Relaxed structures from a DFT study of a Ge vacancy near the interface of pseudomorphic Si on Si0.75Ge0.25(001)

They can include metastable forms and reference structures, such as a clean host or a free molecule. Learned potentials proposed many of the starting structures, and made any amorphous part.

A periodic cell (Ge29Si210, charge -3, net moment 1 μB), relaxed in r2SCAN:
239
Lattice="12.287 0 0 0 12.287 0 0 0 32.6992" pbc="T T T"
Si 7.994 0.589 0.702
Si 11.674 1.857 0.706
Si 3.07 3.048 0.722
Si 6.746 4.313 0.701
Ge 10.444 5.513 0.728
Si 1.851 6.734 0.722
Si 5.528 7.984 0.721
Ge 9.212 9.205 0.729
Ge 0.64 10.391 0.706
Si 4.314 11.658 0.729
Ge 0.016 0.008 2.101
Si 3.698 1.211 2.088
Ge 7.383 2.45 2.091
Si 11.076 3.65 2.115
Si 2.435 4.88 2.069
Si 6.172 6.147 2.066
Si 9.848 7.36 2.134
Si 1.249 8.542 2.121
Si 4.91 9.811 2.099
Si 8.557 11.062 2.101
Ge 4.299 5.522 3.442
Si 7.997 6.745 3.448
Si 1.89 0.592 3.471
Si 5.527 1.788 3.464
Si 9.256 3.033 3.482
Si 0.617 4.291 3.463
Si 11.698 7.942 3.486
Si 3.079 9.193 3.474
Si 6.743 10.419 3.472
Ge 10.409 11.646 3.51
Si 3.66 7.356 4.846
Si 7.373 8.561 4.801
Si 11.08 9.765 4.84
Si 2.5 11.049 4.822
Si 6.152 12.262 4.839
Si 9.817 1.229 4.895
Ge 1.231 2.432 4.868
Ge 4.925 3.632 4.876
Ge 8.628 4.892 4.864
Si 0.019 6.105 4.861
Si 7.971 0.61 6.22
Si 1.859 6.701 6.225
Ge 5.544 7.914 6.215
Ge 9.228 9.116 6.218
Ge 0.64 10.43 6.217
Si 4.312 11.688 6.197
Si 11.652 1.813 6.265
Si 3.073 3.04 6.279
Si 6.781 4.253 6.262
Si 10.504 5.475 6.261
Si 3.708 1.202 7.611
Si 7.382 2.423 7.614
Si 11.094 3.646 7.649
Si 2.476 4.876 7.625
Si 6.147 6.055 7.632
Si 9.818 7.255 7.635
Si 1.236 8.537 7.565
Ge 4.939 9.84 7.593
Ge 8.624 11.038 7.609
Si 0.014 12.286 7.626
Si 1.865 0.601 8.97
Si 5.545 1.823 8.977
Si 9.226 3.024 8.977
Si 0.669 4.242 9.02
Si 4.322 5.422 9
Si 7.981 6.629 8.996
Ge 11.686 7.941 8.981
Ge 3.045 9.184 8.982
Si 6.78 10.411 8.996
Si 10.488 11.649 8.996
Si 9.838 1.192 10.325
Si 2.414 11.053 10.336
Si 1.346 2.412 10.397
Si 4.94 3.604 10.412
Si 8.546 4.79 10.394
Si 0.049 6.086 10.362
Ge 3.707 7.284 10.376
Ge 7.386 8.526 10.353
Si 11.068 9.812 10.367
Ge 6.188 12.27 10.374
Ge 11.713 1.787 11.692
Ge 10.427 5.525 11.691
Si 9.234 9.215 11.723
Si 0.622 10.405 11.717
Ge 4.252 11.645 11.737
Si 8.056 0.621 11.754
Si 6.757 4.116 11.848
Si 1.855 6.672 11.766
Si 5.557 7.87 11.764
Si 3.183 2.931 11.853
Ge 11.075 3.67 13.116
Si 2.527 4.835 13.112
Si 6.161 6.033 13.118
Si 9.789 7.382 13.072
Si 1.272 8.567 13.063
Ge 4.96 9.756 13.107
Si 8.593 11.04 13.069
Si 0.01 12.223 13.096
Si 3.873 1.105 13.333
Si 7.299 2.236 13.305
Si 1.86 0.537 14.415
Si 9.173 3.104 14.438
Si 0.674 4.269 14.446
Si 7.952 6.828 14.449
Ge 11.661 8.017 14.425
Si 6.691 10.747 14.447
Si 10.426 11.68 14.423
Si 4.367 5.352 14.51
Si 3.075 9.153 14.47
Si 5.832 0.905 15.14
Si 7.318 8.768 15.727
Ge 9.807 1.265 15.824
Ge 1.275 2.413 15.823
Si 5.024 3.404 15.82
Si 8.568 4.961 15.798
Ge 0.022 6.12 15.823
Si 3.72 7.288 15.792
Si 11.028 9.879 15.811
Si 2.452 11.028 15.811
Si 7.749 0.75 16.946
Si 4.359 11.891 16.921
Si 5.527 8.067 17.112
Si 9.158 9.281 17.122
Si 11.673 1.865 17.191
Si 3.129 3.109 17.191
Si 6.727 4.347 17.159
Si 10.402 5.545 17.165
Si 1.881 6.78 17.184
Si 0.594 10.467 17.151
Si 4.908 9.993 18.355
Si 8.486 11.189 18.37
Si 12.272 0.02 18.518
Si 3.665 1.237 18.496
Si 7.373 2.505 18.489
Si 11.043 3.714 18.523
Si 2.459 4.938 18.524
Si 6.137 6.217 18.477
Si 9.801 7.428 18.479
Si 1.225 8.637 18.499
Si 5.518 1.88 19.832
Si 4.306 5.583 19.849
Si 7.972 6.805 19.846
Si 11.654 8.024 19.836
Si 3.095 9.31 19.782
Si 6.725 10.505 19.79
Si 10.362 11.723 19.785
Si 1.83 0.645 19.862
Si 9.197 3.1 19.865
Si 0.604 4.338 19.863
Si 6.13 0.039 21.186
Si 9.813 1.254 21.201
Si 1.214 2.489 21.209
Si 4.91 3.723 21.193
Si 8.589 4.956 21.201
Si 12.268 6.187 21.202
Si 3.686 7.449 21.163
Si 7.35 8.663 21.17
Si 11.012 9.881 21.162
Si 2.447 11.092 21.2
Si 3.065 3.11 22.549
Si 1.84 6.814 22.529
Si 5.521 8.032 22.538
Si 9.193 9.253 22.54
Si 0.584 10.478 22.529
Si 4.293 11.707 22.55
Si 7.971 0.638 22.553
Si 11.658 1.867 22.557
Si 6.749 4.332 22.554
Si 10.431 5.564 22.558
Si 12.277 0.025 23.907
Si 3.678 1.262 23.905
Si 7.363 2.483 23.907
Si 11.045 3.713 23.909
Si 2.449 4.96 23.892
Si 6.132 6.181 23.898
Si 9.812 7.408 23.903
Si 1.206 8.638 23.895
Si 4.906 9.863 23.906
Si 8.59 11.086 23.911
Si 1.837 0.638 25.26
Si 5.522 1.865 25.263
Si 9.206 3.091 25.266
Si 0.609 4.33 25.254
Si 4.292 5.558 25.255
Si 7.975 6.781 25.261
Si 11.66 8.011 25.26
Si 3.057 9.244 25.253
Si 6.75 10.464 25.266
Si 10.437 11.693 25.266
Si 6.136 0.019 26.621
Si 9.824 1.247 26.623
Si 1.224 2.483 26.614
Si 4.907 3.708 26.613
Si 8.589 4.932 26.618
Si 12.276 6.164 26.616
Si 3.673 7.396 26.611
Si 7.365 8.618 26.621
Si 11.052 9.849 26.622
Si 2.452 11.081 26.617
Si 7.981 0.624 27.977
Si 11.673 1.859 27.976
Si 3.07 3.086 27.973
Si 6.749 4.309 27.976
Si 10.436 5.536 27.973
Si 1.837 6.772 27.971
Si 5.521 7.995 27.969
Si 9.211 9.227 27.978
Si 0.613 10.457 27.975
Si 4.295 11.685 27.978
Si 0.003 0.011 29.331
Si 3.684 1.241 29.335
Si 7.363 2.462 29.335
Si 11.054 3.695 29.339
Si 2.455 4.927 29.329
Si 6.13 6.148 29.33
Si 9.821 7.375 29.329
Si 1.23 8.612 29.332
Si 4.914 9.834 29.327
Si 8.598 11.068 29.337
Si 1.847 0.614 30.694
Si 5.526 1.843 30.701
Si 9.209 3.067 30.692
Si 0.62 4.303 30.691
Si 4.295 5.53 30.697
Si 7.975 6.757 30.682
Si 11.671 7.98 30.678
Si 3.081 9.209 30.69
Si 6.754 10.443 30.689
Si 10.449 11.68 30.686
Si 8.574 4.908 32.033
Si 0.021 6.149 32.041
Si 7.346 8.589 32.038
Si 11.058 9.821 32.016
Si 2.498 11.058 32.037
Si 9.834 1.224 32.055
Si 1.231 2.456 32.05
Si 4.903 3.683 32.058
Si 3.686 7.367 32.064
Si 6.145 12.279 32.055

A periodic cell (Ge29Si210, charge -3, net moment 1 μB), relaxed in r2SCAN:
239
Lattice="12.287 0 0 0 12.287 0 0 0 32.6992" pbc="T T T"
Si 7.99 0.605 0.699
Si 11.671 1.874 0.707
Si 3.066 3.063 0.722
Si 6.742 4.328 0.701
Ge 10.44 5.528 0.728
Si 1.846 6.748 0.722
Si 5.521 8 0.717
Ge 9.206 9.221 0.726
Ge 0.635 10.407 0.704
Si 4.308 11.674 0.726
Ge 0.012 0.027 2.098
Si 3.693 1.228 2.086
Ge 7.38 2.467 2.09
Si 11.073 3.67 2.116
Si 2.43 4.898 2.069
Si 6.162 6.167 2.061
Si 9.841 7.379 2.13
Si 1.241 8.56 2.118
Si 4.902 9.83 2.094
Si 8.552 11.081 2.097
Ge 4.289 5.55 3.441
Si 7.983 6.775 3.44
Si 1.882 0.619 3.47
Si 5.52 1.816 3.461
Si 9.25 3.059 3.481
Si 0.611 4.321 3.466
Si 11.688 7.97 3.483
Si 3.07 9.223 3.469
Si 6.733 10.45 3.464
Ge 10.402 11.675 3.505
Si 6.144 0.005 4.835
Si 3.649 7.39 4.841
Si 7.362 8.597 4.79
Si 11.073 9.799 4.835
Si 2.491 11.079 4.821
Si 9.812 1.257 4.894
Ge 1.223 2.461 4.869
Ge 4.917 3.661 4.873
Ge 8.611 4.925 4.851
Si 0.009 6.141 4.862
Si 7.959 0.649 6.215
Si 10.479 5.517 6.245
Si 1.848 6.754 6.228
Ge 5.531 7.961 6.204
Ge 9.213 9.164 6.204
Ge 0.629 10.467 6.216
Si 4.302 11.727 6.194
Si 11.644 1.845 6.267
Si 3.063 3.079 6.277
Si 6.77 4.291 6.256
Si 0.008 0.031 7.634
Si 3.697 1.241 7.61
Si 7.367 2.461 7.61
Si 11.057 3.687 7.629
Si 2.459 4.924 7.612
Si 6.136 6.106 7.613
Si 9.803 7.309 7.612
Si 1.235 8.594 7.582
Ge 4.929 9.883 7.591
Ge 8.611 11.082 7.606
Si 1.86 0.643 8.978
Si 5.53 1.872 8.974
Si 9.206 3.057 8.981
Si 0.625 4.301 8.979
Si 4.309 5.487 8.977
Si 7.972 6.687 8.971
Ge 11.664 7.991 8.968
Ge 3.045 9.266 9.009
Si 6.765 10.465 8.994
Si 10.472 11.691 8.998
Si 9.813 1.221 10.344
Si 1.284 2.482 10.341
Si 0.015 6.131 10.34
Ge 7.38 8.579 10.339
Ge 6.173 0.035 10.379
Si 4.91 3.673 10.379
Si 8.525 4.851 10.363
Ge 3.696 7.342 10.37
Si 11.067 9.858 10.366
Si 2.454 11.143 10.401
Ge 11.701 1.816 11.687
Ge 10.407 5.541 11.681
Si 1.814 6.746 11.732
Si 9.234 9.24 11.719
Si 0.626 10.46 11.716
Si 8.021 0.663 11.778
Si 3.088 3.056 11.763
Si 6.737 4.186 11.801
Si 5.549 7.948 11.755
Ge 4.28 11.836 11.852
Ge 11.036 3.676 13.117
Si 2.461 4.925 13.067
Si 6.132 6.091 13.09
Si 9.783 7.394 13.067
Si 1.255 8.617 13.052
Ge 4.945 9.835 13.114
Si 8.616 11.064 13.074
Si 0.038 12.266 13.103
Si 7.21 2.318 13.257
Si 3.86 1.463 13.356
Si 1.902 0.627 14.405
Si 9.123 3.056 14.421
Si 0.647 4.289 14.43
Si 7.969 6.745 14.436
Ge 11.661 8.018 14.417
Si 10.461 11.67 14.424
Si 4.291 5.487 14.456
Si 3.06 9.206 14.461
Si 6.806 10.491 14.486
Si 6.16 0.186 15.588
Si 4.87 3.472 15.561
Ge 9.806 1.23 15.812
Ge 1.23 2.436 15.825
Si 8.56 4.891 15.787
Ge 0.006 6.12 15.819
Si 3.689 7.355 15.783
Si 7.382 8.601 15.782
Si 11.056 9.866 15.815
Si 2.477 11.08 15.782
Si 6.652 4.226 17.026
Si 4.381 11.729 17.038
Si 7.91 0.579 17.122
Si 3.135 3.093 17.121
Si 5.533 7.986 17.131
Si 0.633 10.463 17.143
Si 11.657 1.843 17.194
Si 10.395 5.501 17.159
Si 1.877 6.761 17.177
Si 9.214 9.211 17.15
Si 6.13 6.094 18.435
Si 4.922 9.867 18.443
Si 3.704 1.226 18.457
Si 7.348 2.453 18.453
Si 11.04 3.684 18.526
Si 2.47 4.898 18.501
Si 9.823 7.363 18.5
Si 1.236 8.612 18.499
Si 8.586 11.059 18.492
Si 0.002 12.284 18.518
Si 1.866 0.617 19.835
Si 5.528 1.839 19.834
Si 9.18 3.063 19.84
Si 4.309 5.527 19.842
Si 7.961 6.737 19.822
Si 11.674 7.982 19.846
Si 3.091 9.235 19.829
Si 6.749 10.437 19.84
Si 10.434 11.663 19.85
Si 0.615 4.302 19.852
Si 9.817 1.224 21.196
Si 1.233 2.453 21.196
Si 4.916 3.68 21.196
Si 8.589 4.91 21.196
Si 0.001 6.143 21.205
Si 3.693 7.379 21.186
Si 7.359 8.586 21.186
Si 11.054 9.823 21.203
Si 2.464 11.062 21.198
Si 6.142 12.285 21.194
Si 11.669 1.841 22.545
Si 1.849 6.763 22.548
Si 9.205 9.204 22.547
Si 7.981 0.607 22.556
Si 3.072 3.073 22.553
Si 6.753 4.296 22.557
Si 10.437 5.527 22.55
Si 5.526 7.984 22.555
Si 0.617 10.443 22.55
Si 4.303 11.674 22.556
Si 12.284 -0.001 23.905
Si 3.685 1.229 23.91
Si 7.371 2.452 23.911
Si 11.057 3.683 23.905
Si 2.458 4.917 23.906
Si 6.14 6.141 23.912
Si 9.824 7.367 23.909
Si 1.23 8.601 23.908
Si 4.915 9.829 23.91
Si 8.597 11.05 23.908
Si 1.84 0.616 25.263
Si 5.528 1.841 25.267
Si 9.215 3.068 25.264
Si 0.613 4.303 25.261
Si 4.298 5.528 25.266
Si 7.984 6.754 25.268
Si 11.67 7.985 25.261
Si 3.072 9.217 25.265
Si 6.756 10.44 25.268
Si 10.442 11.669 25.263
Si 9.829 1.226 26.622
Si 1.228 2.46 26.62
Si 4.913 3.684 26.621
Si 8.598 4.908 26.621
Si 12.284 6.143 26.62
Si 3.684 7.373 26.62
Si 7.372 8.597 26.623
Si 11.058 9.828 26.62
Si 2.456 11.061 26.619
Si 6.141 12.284 26.622
Si 7.984 0.613 27.977
Si 11.673 1.846 27.978
Si 3.072 3.073 27.977
Si 6.754 4.296 27.979
Si 10.441 5.525 27.976
Si 1.842 6.76 27.975
Si 5.528 7.983 27.975
Si 9.215 9.216 27.978
Si 0.615 10.445 27.975
Si 4.297 11.674 27.979
Si 0.004 0.002 29.331
Si 3.685 1.232 29.337
Si 7.367 2.453 29.337
Si 11.057 3.686 29.341
Si 2.458 4.918 29.332
Si 6.136 6.139 29.333
Si 9.824 7.368 29.329
Si 1.231 8.604 29.333
Si 4.916 9.826 29.328
Si 8.601 11.06 29.336
Si 1.845 0.616 30.694
Si 5.525 1.845 30.701
Si 9.209 3.069 30.693
Si 0.62 4.304 30.691
Si 4.295 5.531 30.698
Si 7.976 6.759 30.684
Si 11.671 7.982 30.678
Si 3.08 9.211 30.689
Si 6.753 10.446 30.688
Si 10.448 11.682 30.686
Si 8.573 4.912 32.034
Si 0.019 6.154 32.041
Si 7.344 8.595 32.037
Si 11.055 9.826 32.016
Si 2.495 11.063 32.036
Si 9.834 1.231 32.055
Si 1.23 2.461 32.051
Si 4.902 3.688 32.059
Si 3.683 7.373 32.062
Si 6.143 12.284 32.054

A periodic cell (Ge29Si210, charge -2), relaxed in r2SCAN:
239
Lattice="12.287 0 0 0 12.287 0 0 0 32.6992" pbc="T T T"
Si 7.98 0.602 0.7
Si 11.661 1.863 0.708
Si 3.055 3.056 0.725
Si 6.734 4.324 0.701
Ge 10.432 5.523 0.727
Si 1.838 6.742 0.724
Si 5.511 7.998 0.721
Ge 9.197 9.218 0.727
Ge 0.625 10.401 0.707
Si 4.298 11.67 0.73
Ge 12.279 0.015 2.104
Si 3.672 1.22 2.094
Ge 7.36 2.46 2.091
Si 11.054 3.659 2.113
Si 2.411 4.888 2.072
Si 6.147 6.16 2.063
Si 9.824 7.371 2.127
Si 1.225 8.551 2.121
Si 4.883 9.825 2.101
Si 8.535 11.076 2.098
Ge 4.271 5.539 3.441
Si 7.967 6.766 3.44
Si 1.855 0.609 3.48
Si 5.5 1.808 3.465
Si 9.229 3.051 3.479
Si 0.586 4.305 3.467
Si 11.667 7.957 3.483
Si 3.045 9.217 3.478
Si 6.715 10.444 3.467
Ge 10.379 11.661 3.513
Si 3.623 7.376 4.838
Si 7.343 8.587 4.79
Si 11.043 9.777 4.842
Si 2.45 11.069 4.838
Si 6.116 12.283 4.841
Si 9.78 1.248 4.894
Ge 1.186 2.447 4.88
Ge 4.889 3.651 4.877
Ge 8.584 4.913 4.853
Si 12.257 6.119 4.86
Si 7.931 0.639 6.219
Si 1.809 6.734 6.209
Ge 5.509 7.947 6.193
Ge 9.189 9.134 6.219
Ge 0.577 10.461 6.24
Si 4.268 11.718 6.198
Si 11.598 1.837 6.28
Si 3.03 3.069 6.278
Si 6.743 4.277 6.259
Si 10.442 5.496 6.259
Si 3.657 1.232 7.615
Si 7.332 2.448 7.619
Si 2.414 4.915 7.605
Si 6.109 6.097 7.609
Si 9.759 7.27 7.643
Si 1.185 8.559 7.568
Ge 4.899 9.863 7.578
Ge 8.591 11.066 7.598
Si 12.217 0.029 7.663
Si 10.998 3.666 7.657
Si 4.271 5.488 8.95
Si 1.802 0.635 8.969
Si 5.493 1.86 8.977
Si 9.144 3.033 9.032
Si 0.579 4.293 8.977
Si 7.924 6.632 9.015
Ge 11.627 7.965 8.983
Ge 3.003 9.219 8.968
Si 6.749 10.437 8.962
Si 10.386 11.707 9.06
Ge 6.175 0 10.342
Si 1.202 2.468 10.339
Ge 7.362 8.569 10.327
Si 2.382 11.086 10.329
Si 4.873 3.693 10.35
Si 12.257 6.103 10.364
Ge 3.668 7.328 10.364
Si 11.03 9.845 10.368
Si 9.655 1.214 10.463
Si 8.423 4.783 10.451
Ge 11.62 1.806 11.708
Si 3.043 3.059 11.693
Ge 10.347 5.503 11.704
Si 1.795 6.718 11.737
Si 5.531 7.956 11.735
Si 9.212 9.227 11.719
Si 0.599 10.442 11.706
Ge 4.24 11.719 11.692
Si 6.601 4.097 11.923
Si 7.804 0.717 11.96
Si 1.255 8.608 13.044
Si 3.971 1.372 13.068
Si 2.43 4.886 13.076
Si 6.11 6.112 13.065
Si 9.769 7.385 13.068
Ge 4.954 9.838 13.093
Si 8.629 11.075 13.054
Si 0.092 12.281 13.09
Ge 10.868 3.62 13.168
Si 6.448 2.169 13.766
Si 2.032 0.649 14.347
Si 0.575 4.265 14.416
Si 4.29 5.526 14.446
Si 7.958 6.74 14.436
Ge 11.661 8.019 14.411
Si 3.076 9.212 14.442
Si 10.493 11.691 14.411
Si 8.861 2.991 14.47
Si 6.84 10.475 14.467
Si 6.288 0.2 15.569
Si 5.141 3.624 15.568
Ge 9.853 1.259 15.806
Ge 1.322 2.446 15.775
Si 8.615 4.919 15.807
Ge 0.038 6.129 15.812
Si 3.71 7.381 15.786
Si 7.404 8.603 15.785
Si 11.084 9.884 15.801
Si 2.531 11.101 15.751
Si 3.274 3.089 17.026
Si 4.439 11.771 16.998
Si 6.765 4.341 17.133
Si 5.561 8.008 17.134
Si 9.247 9.226 17.144
Si 0.675 10.485 17.117
Si 7.994 0.593 17.152
Si 11.737 1.854 17.162
Si 10.448 5.527 17.163
Si 1.911 6.775 17.168
Si 3.765 1.251 18.431
Si 2.559 4.895 18.442
Si 4.973 9.905 18.422
Si 0.048 0.011 18.502
Si 7.406 2.477 18.47
Si 11.103 3.693 18.503
Si 6.172 6.168 18.501
Si 9.867 7.387 18.501
Si 1.275 8.635 18.484
Si 8.627 11.062 18.508
Si 1.915 0.638 19.812
Si 5.574 1.859 19.833
Si 9.246 3.076 19.84
Si 0.69 4.308 19.811
Si 11.718 8.009 19.84
Si 3.133 9.267 19.807
Si 6.786 10.452 19.847
Si 10.482 11.679 19.846
Si 4.341 5.548 19.852
Si 8.018 6.778 19.85
Si 6.177 0.016 21.196
Si 9.862 1.236 21.198
Si 1.277 2.468 21.18
Si 4.952 3.697 21.197
Si 8.636 4.924 21.193
Si 0.056 6.152 21.175
Si 3.722 7.408 21.178
Si 7.397 8.613 21.207
Si 11.094 9.842 21.204
Si 2.504 11.085 21.185
Si 11.713 1.855 22.539
Si 3.106 3.086 22.55
Si 10.489 5.539 22.534
Si 1.881 6.785 22.541
Si 0.655 10.463 22.544
Si 8.018 0.621 22.554
Si 6.792 4.309 22.553
Si 5.555 7.997 22.556
Si 9.245 9.228 22.555
Si 4.336 11.689 22.554
Si 0.029 0.014 23.904
Si 3.711 1.241 23.909
Si 7.4 2.464 23.909
Si 11.09 3.696 23.898
Si 2.486 4.933 23.899
Si 6.167 6.15 23.908
Si 9.86 7.377 23.9
Si 1.255 8.617 23.905
Si 4.939 9.841 23.91
Si 8.627 11.067 23.914
Si 1.866 0.627 25.264
Si 5.553 1.85 25.264
Si 9.243 3.079 25.259
Si 0.64 4.315 25.258
Si 4.323 5.536 25.263
Si 8.014 6.762 25.259
Si 11.696 7.998 25.26
Si 3.094 9.227 25.264
Si 6.78 10.45 25.267
Si 10.47 11.684 25.264
Si 6.157 0.004 26.622
Si 9.848 1.237 26.623
Si 1.246 2.47 26.619
Si 4.93 3.69 26.619
Si 8.616 4.916 26.618
Si 0.015 6.152 26.619
Si 3.701 7.378 26.617
Si 7.391 8.602 26.618
Si 11.075 9.837 26.62
Si 2.472 11.068 26.62
Si 7.997 0.619 27.976
Si 11.689 1.854 27.979
Si 3.087 3.078 27.978
Si 6.769 4.301 27.976
Si 10.455 5.532 27.975
Si 1.857 6.765 27.975
Si 5.543 7.987 27.971
Si 9.228 9.222 27.977
Si 0.629 10.45 27.975
Si 4.311 11.678 27.979
Si 0.01 0.004 29.331
Si 3.69 1.233 29.338
Si 7.372 2.456 29.337
Si 11.063 3.691 29.341
Si 2.464 4.92 29.332
Si 6.141 6.141 29.331
Si 9.829 7.371 29.329
Si 1.237 8.606 29.332
Si 4.923 9.826 29.326
Si 8.605 11.063 29.335
Si 1.847 0.614 30.695
Si 5.527 1.844 30.702
Si 9.212 3.069 30.692
Si 0.624 4.304 30.693
Si 4.298 5.531 30.698
Si 7.978 6.76 30.684
Si 11.674 7.983 30.678
Si 3.084 9.21 30.689
Si 6.755 10.446 30.688
Si 10.45 11.681 30.685
Si 8.569 4.91 32.033
Si 0.014 6.152 32.042
Si 7.336 8.594 32.039
Si 11.05 9.824 32.018
Si 2.489 11.058 32.039
Si 9.827 1.227 32.055
Si 1.224 2.456 32.052
Si 4.895 3.685 32.061
Si 3.678 7.369 32.064
Si 6.136 12.282 32.056

A periodic cell (Ge29Si210, charge -2), relaxed in r2SCAN:
239
Lattice="12.287 0 0 0 12.287 0 0 0 32.6992" pbc="T T T"
Si 7.992 0.589 0.702
Si 11.674 1.856 0.707
Si 3.07 3.048 0.722
Si 6.747 4.313 0.701
Ge 10.444 5.513 0.727
Si 1.851 6.734 0.722
Si 5.528 7.984 0.72
Ge 9.212 9.205 0.729
Ge 0.64 10.392 0.706
Si 4.314 11.658 0.728
Ge 0.016 0.007 2.101
Si 3.697 1.211 2.088
Ge 7.382 2.45 2.091
Si 11.075 3.65 2.114
Si 2.436 4.881 2.069
Si 6.172 6.147 2.066
Si 9.848 7.359 2.132
Si 1.249 8.543 2.119
Si 4.91 9.81 2.098
Si 8.556 11.062 2.1
Ge 4.299 5.522 3.443
Si 7.997 6.745 3.448
Si 1.888 0.592 3.471
Si 5.527 1.788 3.465
Si 9.255 3.033 3.482
Si 0.617 4.29 3.463
Si 11.699 7.943 3.485
Si 3.08 9.193 3.473
Si 6.743 10.419 3.472
Ge 10.409 11.646 3.509
Si 3.661 7.356 4.845
Si 7.373 8.561 4.801
Si 11.08 9.766 4.84
Si 2.5 11.049 4.822
Si 6.152 12.262 4.839
Si 9.817 1.229 4.895
Ge 1.231 2.432 4.868
Ge 4.925 3.632 4.876
Ge 8.628 4.892 4.864
Si 0.02 6.105 4.86
Si 7.97 0.61 6.22
Si 1.86 6.702 6.224
Ge 5.544 7.915 6.215
Ge 9.228 9.116 6.217
Ge 0.64 10.43 6.216
Si 4.312 11.688 6.197
Si 11.652 1.813 6.264
Si 3.072 3.04 6.278
Si 6.781 4.253 6.26
Si 10.504 5.476 6.259
Si 3.708 1.202 7.611
Si 7.382 2.424 7.613
Si 11.094 3.646 7.649
Si 2.476 4.876 7.625
Si 6.148 6.056 7.631
Si 9.819 7.256 7.633
Si 1.236 8.538 7.564
Ge 4.939 9.84 7.593
Ge 8.624 11.038 7.609
Si 0.015 12.285 7.625
Si 1.865 0.6 8.97
Si 5.545 1.822 8.977
Si 9.227 3.024 8.977
Si 0.669 4.242 9.02
Si 4.323 5.422 9
Si 7.981 6.629 8.995
Ge 11.687 7.941 8.98
Ge 3.045 9.184 8.982
Si 6.78 10.411 8.995
Si 10.488 11.649 8.995
Si 9.839 1.192 10.325
Si 2.414 11.052 10.336
Si 1.346 2.412 10.397
Si 4.94 3.604 10.412
Si 8.546 4.791 10.393
Si 0.049 6.086 10.362
Ge 3.707 7.284 10.376
Ge 7.387 8.526 10.352
Si 11.068 9.812 10.367
Ge 6.188 12.27 10.373
Ge 11.713 1.787 11.692
Ge 10.427 5.525 11.691
Si 9.235 9.215 11.722
Si 0.622 10.405 11.717
Ge 4.253 11.644 11.736
Si 8.057 0.621 11.753
Si 6.758 4.116 11.847
Si 1.856 6.672 11.766
Si 5.558 7.87 11.764
Si 3.184 2.931 11.853
Ge 11.075 3.67 13.116
Si 2.527 4.835 13.112
Si 6.161 6.033 13.118
Si 9.789 7.383 13.072
Si 1.272 8.567 13.062
Ge 4.961 9.756 13.106
Si 8.594 11.041 13.068
Si 0.01 12.223 13.096
Si 3.873 1.105 13.333
Si 7.3 2.236 13.303
Si 1.86 0.537 14.416
Si 9.173 3.104 14.438
Si 0.674 4.269 14.446
Si 7.951 6.828 14.449
Ge 11.661 8.017 14.425
Si 6.692 10.748 14.444
Si 10.426 11.68 14.423
Si 4.367 5.351 14.509
Si 3.075 9.153 14.47
Si 5.832 0.905 15.139
Si 7.317 8.769 15.727
Ge 9.807 1.265 15.823
Ge 1.274 2.413 15.824
Si 5.023 3.404 15.822
Si 8.568 4.961 15.798
Ge 0.022 6.121 15.823
Si 3.721 7.287 15.792
Si 11.029 9.879 15.811
Si 2.453 11.028 15.812
Si 7.749 0.749 16.946
Si 4.358 11.892 16.922
Si 5.527 8.067 17.113
Si 9.158 9.282 17.122
Si 11.673 1.865 17.191
Si 3.128 3.108 17.192
Si 6.727 4.346 17.159
Si 10.402 5.545 17.165
Si 1.881 6.78 17.184
Si 0.594 10.467 17.151
Si 4.908 9.993 18.356
Si 8.486 11.189 18.37
Si 12.271 0.02 18.519
Si 3.664 1.237 18.497
Si 7.372 2.505 18.49
Si 11.042 3.714 18.523
Si 2.459 4.938 18.525
Si 6.137 6.218 18.477
Si 9.801 7.428 18.479
Si 1.225 8.637 18.499
Si 5.518 1.88 19.833
Si 4.306 5.583 19.849
Si 7.972 6.805 19.846
Si 11.653 8.024 19.836
Si 3.095 9.31 19.783
Si 6.725 10.505 19.791
Si 10.361 11.722 19.785
Si 1.829 0.645 19.863
Si 9.196 3.1 19.865
Si 0.603 4.338 19.863
Si 6.13 0.038 21.187
Si 9.813 1.254 21.201
Si 1.213 2.489 21.21
Si 4.91 3.723 21.194
Si 8.589 4.956 21.201
Si 12.268 6.186 21.202
Si 3.686 7.449 21.163
Si 7.35 8.663 21.17
Si 11.012 9.881 21.162
Si 2.447 11.092 21.201
Si 3.065 3.11 22.55
Si 1.84 6.813 22.529
Si 5.521 8.032 22.539
Si 9.192 9.252 22.54
Si 0.584 10.478 22.529
Si 7.971 0.638 22.553
Si 11.657 1.867 22.557
Si 6.749 4.332 22.555
Si 10.431 5.563 22.559
Si 4.293 11.707 22.551
Si 12.277 0.025 23.907
Si 3.678 1.262 23.906
Si 7.364 2.483 23.907
Si 11.044 3.713 23.909
Si 2.449 4.96 23.892
Si 6.132 6.181 23.898
Si 9.812 7.408 23.903
Si 1.206 8.638 23.896
Si 4.906 9.863 23.907
Si 8.59 11.086 23.912
Si 1.837 0.638 25.26
Si 5.522 1.865 25.263
Si 9.206 3.091 25.267
Si 0.609 4.329 25.254
Si 4.292 5.557 25.255
Si 7.976 6.781 25.261
Si 11.659 8.011 25.26
Si 3.057 9.243 25.253
Si 6.749 10.464 25.266
Si 10.437 11.693 25.267
Si 6.136 0.019 26.621
Si 9.824 1.247 26.625
Si 1.224 2.482 26.615
Si 4.907 3.708 26.613
Si 8.589 4.932 26.619
Si 12.276 6.164 26.617
Si 3.674 7.396 26.611
Si 7.365 8.619 26.621
Si 11.052 9.848 26.623
Si 2.452 11.081 26.617
Si 7.98 0.624 27.978
Si 11.673 1.859 27.977
Si 3.07 3.086 27.973
Si 6.748 4.309 27.976
Si 10.435 5.536 27.974
Si 1.838 6.772 27.971
Si 5.521 7.995 27.969
Si 9.211 9.226 27.978
Si 0.614 10.456 27.975
Si 4.295 11.684 27.978
Si 0.004 0.011 29.331
Si 3.683 1.241 29.335
Si 7.363 2.463 29.335
Si 11.054 3.695 29.34
Si 2.455 4.926 29.329
Si 6.13 6.149 29.33
Si 9.821 7.376 29.329
Si 1.23 8.611 29.332
Si 4.914 9.833 29.327
Si 8.598 11.068 29.337
Si 1.846 0.614 30.694
Si 5.525 1.843 30.701
Si 9.209 3.066 30.692
Si 0.621 4.303 30.69
Si 4.294 5.53 30.696
Si 7.975 6.757 30.682
Si 11.671 7.981 30.678
Si 3.082 9.209 30.689
Si 6.754 10.443 30.689
Si 10.449 11.679 30.685
Si 8.575 4.907 32.033
Si 0.021 6.15 32.041
Si 7.346 8.589 32.039
Si 11.058 9.821 32.018
Si 2.497 11.057 32.037
Si 9.833 1.224 32.055
Si 1.231 2.455 32.051
Si 4.903 3.684 32.058
Si 3.686 7.368 32.063
Si 6.144 12.279 32.055
